Computed values

When WMo3Te8 [Pmm2] is calculated with DFT (LDA), the volume is 24.2 Å³ per atom.
We ran RPBE on Al₃GaIn₂N₆ [P31m, trigonal] (-2.4% uniaxial strain along [0001]) and found that its mean electron mass is 0.19 electron masses.
When PbSnS2 [P4/mmm] (on the lattice of PbSnSe2) is calculated with DFT-PBE, the bulk modulus is 33 GPa.
We ran DFT-r2SCAN on ordered CdS₀.₅Se₀.₅ [I2₁2₁2₁, orthorhombic] and found that its energy of formation is -0.77 eV per atom.
When WTiS₂Se₂ [P3m1, trigonal] is calculated with r²SCAN+D3(BJ), the energy of formation is -1.02 eV per atom.
We ran DFT-PBEsol on MoCrGe2S2 [P2/m] (+1.5% biaxial strain in the (001) plane) and found that its net moment is 0.00 μB per atom.
When TaWS4 [P-6m2] (-1% biaxial strain in the (0001) plane) is calculated with PBE+D3(BJ), the volume is 17.8 Å³ per atom.
We ran PBE+D3(BJ) on Zr₂SSeTe₂ [P3m1, trigonal] and found that its density is 5.879 g/cm³, its mean distance to the nearest neighbour is 2.726 Å and its lattice constant a is 3.778 Å.
We ran PET-OMAD-S (machine-learned potential) on ordered Ta₀.₅Nb₀.₅P [Imm2, orthorhombic] (+1% biaxial strain in the (001) plane) and found that its lowest optical phonon at the zone centre (negative if imaginary) is 149.6 cm⁻¹.
When Ba2HfPbO6 [P4/mmm] is calculated with DFT-PBEsol, the mean electron mass is 0.18 electron masses.
We ran DFT-PBE on WMoCa₂O₈ [I-4, tetragonal] and found that its density is 5.028 g/cm³, its mean distance to the nearest neighbour is 1.906 Å, its lattice constant a is 5.288 Å, its lattice constant c is 11.52 Å and its mean distance from the Ca site to its 8 nearest neighbours is 2.486 Å.
When Ta₂O₅ [I4/mmm, tetragonal] is calculated with HSE06@PBE, the calculated band gap is 3.46 eV. In experiments on Ta2O5 (phase not stated), the band gap is 3.9 eV.
When BaSrPb2O6 [Pmma] (Pmma order with 33% unlike pairs) is calculated with DFT (LDA), the energy relative to the Imm2 order is 3.463 meV/atom.
We ran DFT-HSE06 on Hf₂ZrCa₃O₉ [P4/mmm, tetragonal] and found that its calculated smallest direct gap is 5.520 eV.
We ran CHGNet 0.3.0 (machine-learned potential) on Ti3C2Si [P63/mmc] (-3% biaxial strain in the (0001) plane) and found that its energy relative to the unstrained cell is 15.76 meV/atom and its mean in-plane stress, positive in tension is -7.519 GPa.
We ran DFT-r2SCAN on YSc2In2N5 [Cmcm] and found that its mean electron mass is 0.41 electron masses.